InGaZnO4 quenched into the amorphous state at 270 K ps⁻¹, Ga atom (bonded to 4 O; 3.56 Å from the defect) at an O vacancy holding one H (charge -1; as H on metal; the missing O was bonded to 2 In, 1 Ga and 1 Zn; nearest metals In at 1.9 Å, Ga at 1.9 Å, Zn at 2.0 Å, In at 2.7 Å and Ga at 3.6 Å); LAK on r2SCAN geometries (remark: such values missed their lab check; a learned potential made the glass; it may ionize in a larger cell; metals trap two of the electrons, and in HSE06 such forms are almost never as stable as charge +1); nuclear quadrupole coupling constant C_Q of ⁷¹Ga 9.7 MHz